When a (010)-oriented surface of orthorhombic iron diselenide (8.7 Å thick film) is calculated with PBEsol (remark: doubtful: it includes the strain energy of another functional's geometry), the E_surf is 1.22 J/m^2. We ran PBEsol on the (001) surface of Ni3Al4 (C2/m) (9.1 Å film) and found that its E_surf is 1.63 J/m^2. When a (001)-oriented surface of Mo2WSi6 (C222) (6.6 Å thick film) is calculated with r2SCAN, the E_surf is 2.10 J/m^2. We ran SevenNet-0 (machine-learned potential) on a (11-20)-oriented surface of ordered In0.5Al0.5Sb (R3m) (11.1 Å thick film) and found that its E_surf is 0.36 J/m^2. We ran PBEsol on a (010)-oriented surface of Al3Ga2NP4 (Cm) (5.6 Å thick film) and found that its E_surf is 1.00 J/m^2. When a (001)-oriented surface of Ag (silver) (Fm-3m) (6.2 Å thick film) is calculated with PBE (remark: doubtful: it includes the strain energy of another functional's geometry), the E_surf is 0.80 J/m^2. Measurements on Ag (Fm-3m) find a mean surface energy of 1.14 J/m² (crystal-vapor). When a (100)-oriented surface of Cu2MoTi (Pmn21) (8.8 Å thick film) is calculated with EAM (force field), the E_surf is 1.35 J/m^2. When a (0001)-oriented surface of SnFe3 (P63/mmc) (8.5 Å thick film) is calculated with WC (remark: doubtful: it includes the strain energy of another functional's geometry), the E_surf is 1.80 J/m^2. We ran PBE on a (11-20)-oriented surface of delta-tungsten mononitride (P-6m2) (8.6 Å thick film) and found that its E_surf is 1.64 J/m^2. We ran PBEsol on a (010)-oriented surface of SnMgO2 (P21/m) (7.0 Å thick film) and found that its E_surf is 0.79 J/m^2. When a (100)-oriented surface of PtNiGeSi (Pmn21) (3.6 Å thick film) is calculated with PBEsol, the E_surf is 1.41 J/m^2. We ran PBEsol on a (0001)-oriented surface of h-BN-type magnesium oxide (12.7 Å thick film) (remark: doubtful: it includes the strain energy of another functional's geometry) and found that its E_surf is 0.93 J/m^2. In the lab, MgO (phase not stated) shows a surface energy of 1.2 J/m² (single crystal, effective cleavage initiation energy, approximate mean, precracked and tested at 77 K, double-cantilever beam cleavage). When a (001)-oriented surface of CuMgO2 (I41/amd) (9.1 Å thick film) is calculated with LDA, the E_surf is 0.62 J/m^2. We ran r2SCAN on a (10-10)-oriented surface of C14 Co2Ta (4.1 Å thick film) and found that its E_surf is 3.02 J/m^2. We ran PET-OMat-S (machine-learned potential) on a (11-20)-oriented surface of FeMnTe2 (P-3m1) (6.2 Å thick film) and found that its E_surf is 0.54 J/m^2. When the (10-10) surface of Ta2NbC3 (P-3m1) (13.7 Å film) is calculated with r2SCAN, the E_surf is 3.39 J/m^2. When a (100)-oriented surface of ZnCu2 (I4/mmm) (6.6 Å thick film) is calculated with WC (remark: doubtful: it includes the strain energy of another functional's geometry), the E_surf is 1.68 J/m^2. We ran PBE+D3(BJ) on the (010) surface of Ga2Al3Sb5 (Cm) (8.8 Å film) (remark: doubtful: it includes the strain energy of another functional's geometry) and found that its E_surf is 0.69 J/m^2. We ran PBE on the (11-20) surface of Pb4SnSeTe4 (R3m) (9.1 Å film) and found that its E_surf is 0.21 J/m^2. When a (100)-oriented surface of Ga2AsCl (Pmn21) (4.0 Å thick film) is calculated with PBEsol, the E_surf is 0.25 J/m^2. We ran PET-OMat-S (machine-learned potential) on a (10-10)-oriented surface of Tl2Ba (P63/mmc) (4.5 Å thick film) and found that its E_surf is 0.52 J/m^2. When the (11-20) surface of AuCuSnBi (P3m1) (8.9 Å film) is calculated with r2SCAN (remark: doubtful: it includes the strain energy of another functional's geometry), the E_surf is 0.63 J/m^2. When a (100)-oriented surface of marcasite-type nickel diarsenide (7.0 Å thick film) is calculated with MACE-MPA-0 (machine-learned potential), the E_surf is 1.16 J/m^2. When the (11-20) surface of wurtzite CdS (P63mc) (6.2 Å film) is calculated with PBEsol, the E_surf is 0.42 J/m^2.